[optB88-vdW//rev-vdW-DF2] dissociation of adsorbed CCCC into 2 adsorbed C2 on the Si-terminated Mo3Si(110) surface (remark: the same calculation in rev-vdW-DF2 missed its lab check): activation barrier from the adsorbed reactant = 1.00 eV
[transition-state theory with Eckart tunneling on r2SCAN-D4//ωB97X-D3(BJ)] bimolecular gas-phase addition step H2O + MoO2I2 → MoO(OH)2I2 (remark: not checked against measurements; may be far slower at low pressure): log10 of the rate constant in cm³ molecule⁻¹ s⁻¹ (100 °C, high-pressure limit) = -21.7, log10 of the rate constant in cm³ molecule⁻¹ s⁻¹ (200 °C, high-pressure limit) = -20.1, log10 of the rate constant in cm³ molecule⁻¹ s⁻¹ (300 °C, high-pressure limit) = -19.0, log10 of the rate constant in cm³ molecule⁻¹ s⁻¹ (400 °C, high-pressure limit) = -18.2
[PBEsol ΔSCF on r2SCAN geometries] sinoite (disilicon dinitride oxide), antisite O on the N sublattice, charge +1, atom: Si with 2 O at 1.60 to 1.80 Å and 2 N at 1.69 Å, 1.8 Å from the defect (remark: such values missed their lab check; the frozen core may make Si's shifts 10 to 20% too large): core-level Si 2p binding-energy shift (relative to the perfect crystal) = 1.53 eV
[scalar-relativistic r2SCAN] an isolated pair of neutral Li and As atoms, lowest electronic state found, relative to the separate atoms (remark: not checked against measurements): interaction energy (0.35 Å apart) = 573.6 eV, interaction energy (0.4 Å apart) = 419.0 eV, interaction energy (0.45 Å apart) = 313.4 eV, interaction energy (0.5 Å apart) = 236.8 eV, interaction energy (0.6 Å apart) = 136.6 eV, interaction energy (0.7 Å apart) = 80.84 eV
[r2SCAN+rVV10] hydroxylated α-Al2O3(0001) surface with 15.3 bridging OH groups per nm², band of the O-H stretch of hydrogen-bonded OH bonded to two Al (the lower in wavenumber of 2 such; one mode per cell) at the reacting site after the step O-H* + O-MoF5* → (O)2MoF4* + HF (earlier: MoF6 binds at O-H and loses F as HF), 1.4 nm² cell (remark: the product may have lower forms): mean length of the stretching bonds = 0.972 Å, Cartesian force constant between the bond's two atoms (along the bond) = 44.0 eV/Å², hydrogen-bond length from H to F = 1.80 Å
[r2SCAN-D4//ωB97X-D3(BJ)] protonolysis channel of the gas-phase MoCl4 + (CH3)3CNH2 reaction leading to Mo((CH3)3CNH)Cl3 + HCl (remark: the same calculation in ωB97M-V missed its lab check on transition metals' reaction enthalpies): reaction enthalpy at 298 K = 13.2 kJ/mol
[transition-state theory on rev-vdW-DF2//r2SCAN+rVV10] bare MgO(100), etch step Cl2(g) → Cl (on 1 Mg) + Cl (on 1 O) (Cl2 breaking its Cl-Cl bond), 1.41 nm² cell (remark: not checked against measurements; a lower path may exist): log10 of the rate of crossing the barrier in s⁻¹ (from the gas at 1 Torr, per free site, 250 °C) = 0.0, log10 of the rate of crossing the barrier in s⁻¹ (from the gas at 1 Torr, per free site, 600 °C) = 1.1, log10 of the rate constant of crossing the barrier in s⁻¹ (from the adsorbed state, 25 °C) = -3.0, log10 of the rate constant of crossing the barrier in s⁻¹ (from the adsorbed state, 250 °C) = 3.7, log10 of the rate constant of crossing the barrier in s⁻¹ (from the adsorbed state, 600 °C) = 7.2
[CCSD(T)//ωB97X-D3(BJ)] GeF2Cl → GeF2 + Cl (gas phase) (remark: not checked against measurements): bond dissociation energy at 0 K = 1.57 eV
[r²SCAN] a-InGaZnO4 (cooling rate 270 K/ps), In atom (bonded to 4 O; 3.15 Å from the defect) at an O vacancy holding one H (charge -1; as H on metal; the missing O was bonded to 2 In, 1 Ga and 1 Zn; nearest metals In at 1.9 Å, Ga at 1.9 Å, Zn at 2.0 Å, In at 2.7 Å and Ga at 3.6 Å) (remark: not checked against measurements; a learned potential made the glass; it may ionize in a larger cell; metals trap two of the electrons, and in HSE06 such forms are almost never as stable as charge +1; without the cell's charged background, about 0.2 eV higher per unit of positive charge; with the core hole its sign may differ): initial-state In 1s binding-energy shift (relative to its element's mean in the defect-free film) = 0.22 eV, initial-state In 1s binding-energy shift (relative to the same atom without the defect) = 0.17 eV
[r2SCAN with a full core hole] a-In–Ga–Zn–O with cation ratio In:Ga:Zn = 1:1:2, O atom (of a hydroxyl; neighbours Ga at 1.88 Å (which has 4 O), Zn at 2.04 Å (4 O); H at 0.981 Å; 0.98 Å from the defect) at interstitial H (charge +1; as a hydroxyl; nearest metals Ga at 2.3 Å, Zn at 2.4 Å, Ga at 2.7 Å, Zn at 2.9 Å and Ga at 3.6 Å), 1 eV broadening, energy scale calibrated to ZnO's measured peak (remark: not checked against measurements; a learned potential made the glass): peak cross-section of the O K-edge absorption (1st of 2 peaks) = 1.47 Mb, peak cross-section of the O K-edge absorption (2nd of 2 peaks) = 1.12 Mb
[r²SCAN] amorphous In-Ga-Zn oxide (In:Ga:Zn = 1:3:2), O atom (bonded to 3 Ga; 3.50 Å from the defect) at interstitial H (charge +1; as a hydroxyl; nearest metals Ga at 2.5 Å, Ga at 2.6 Å, In at 2.9 Å, In at 3.3 Å and Zn at 3.5 Å) (remark: such values missed their lab check; a learned potential made the glass): quadrupole coupling C_Q of ¹⁷O = 5.29 MHz, field-gradient asymmetry η = 0.22
[scalar-relativistic r2SCAN] single gas-phase pair of neutral He and Ta atoms, lowest electronic state found: energy of the next electron configuration found above the lowest (1.2 Å apart) = 0.25 eV, energy of the next electron configuration found above the lowest (1.3 Å apart) = 0.15 eV, energy of the next electron configuration found above the lowest (1.4 Å apart) = 0.08 eV, energy of the next electron configuration found above the lowest (1.5 Å apart) = 0.02 eV, energy of the next electron configuration found above the lowest (1.6 Å apart) = 0.01 eV, energy of the next electron configuration found above the lowest (1.8 Å apart) = 0.03 eV
[r2SCAN with HSE06 band edges + a polaron self-interaction correction] zinc-blende cadmium monosulfide (#216), Cu-for-Cd substitution, in the growth that favours it most, with chemical potentials relative to the elements of -0.2 eV for Cu and -1.24 eV for Cd (remark: not checked against measurements): formation energy with Fermi level at valence band top (charge 0) = 0.48 eV, formation energy with Fermi level in mid gap = 0.48 eV
[ωB97M-V//ωB97X-D3(BJ)] gas-phase abstraction reaction of ZrCl4 with SiH3 to give ZrCl3 and SiH3Cl (remark: this method missed its lab check on transition metals' reaction enthalpies): reaction enthalpy at 298 K = 9.1 kJ/mol, Gibbs energy of reaction at 100 °C and 1 bar = 4.4 kJ/mol, Gibbs energy of reaction at 200 °C and 1 bar = 3.3 kJ/mol, Gibbs energy of reaction at 300 °C and 1 bar = 2.4 kJ/mol, Gibbs energy of reaction at 400 °C and 1 bar = 1.5 kJ/mol
[LAK + defect scattering theory] dipalladium silicide (#189), Si vacancy, the 1b Si site (remark: not checked against measurements; the crystal distorts easily, so it may depend on the cell; may not be converged with the cell's size): residual resistivity in the dilute limit (averaged over directions) = 34.2 μΩ cm per at.%
[r2SCAN ΔSCF] amorphous In-Zn oxide (In:Zn = 5:1), O atom (of those within 4 Å) whose 1s level changes most at an O vacancy (charge +2) (remark: not checked against measurements; a learned potential made the glass; without the cell's charged background, about 0.2 eV higher per unit of positive charge; some sites aren't minima in HSE06; some sites include a lasting rearrangement of the glass): core-level O 1s binding-energy shift (relative to its element's mean in the defect-free film, mean over 8 sites) = 0.39 eV, core-level O 1s binding-energy shift (relative to its element's mean in the defect-free film, lowest of 8 sites) = -0.21 eV, core-level O 1s binding-energy shift (relative to its element's mean in the defect-free film, highest of 8 sites) = 0.79 eV